| Formula | Space group | System | Functional | Cell volume per atom [Å^3/atom] |
|---|---|---|---|---|
| Ca$_2$PdCu | Fm-3m | - | DFT (r2SCAN) | 21.8 |
| ordered Sn$_{0.5}$Ge$_{2.5}$C | Cmm2 | - | PET-OMAD-S (machine-learned potential) | 17.9 |
| Cu$_4$SnGeS$_6$ | Cm | (100)-plane biaxial strain: +3% | PET-OMat-S (machine-learned potential) | 20.4 |
| Rb$_2$P$_3$N$_3$ | Fmmm | - | OFR2 | 24.1 |
| PtPdNi$_2$Si$_2$ | P4mm | uniaxially strained by -0.8% along [001] | LAK | 13.0 |
| Sn$_2$Ge$_3$S$_2$Se$_3$ | R3m | P = 0.5 GPa | hybrid DFT (HSE06) | 23.8 |
| BaLuO$_6$Br | P312 | P = 9 GPa | vdW-DF2 | 15.2 |
| WNi$_2$ | Immm | - | DFT (r2SCAN) | 12.1 |